First-principles data

| compound | symmetry | method | remark | result |
|---|---|---|---|---|
| Y2CoNi4Sn3 | P-4m2 | PET-OMat-S (machine-learned potential) | - | E_form -0.38 eV atom⁻¹ |
| CuAlCo₅ | I4mm | DFT (PBEsol) | - | volume 10.9 Å^3/atom |
| Ir2RhAl4 | R-3m | PET-OMat-S (machine-learned potential) | - | E_form -0.90 eV atom⁻¹ |
| Ga₄In₃PtSr₂ | P-4m2 | PET-OMat-S (machine-learned potential) | without LO-TO splitting | highest phonon wavenumber at q = 0 (without LO–TO splitting) 188 1/cm |